Calculated properties

Li₂Sn₅ (P4/mbm, no. 127), r2SCAN structure
functional: HSE06 + Boltzmann transport with a constant relaxation time
remark: the same calculation in r2SCAN missed its lab check on Hall coefficients for a constant mean free path; a component's sign depends on the scattering that is assumed
initial slope dρ_H/dB of the ordinary Hall resistivity for B ∥ a at 295 K (negative if electron-like): 0.274 ×10⁻¹⁰ m³/C
ordinary Hall resistivity per unit field ρH/B at 295 K for weak B along c (negative for electron-like conduction): 0.468 ×10⁻¹⁰ m³/C
ordinary Hall coefficient R0 in the weak-field limit at 295 K, averaged over directions (negative for electron-like carriers): 0.339 ×10⁻¹⁰ m³/C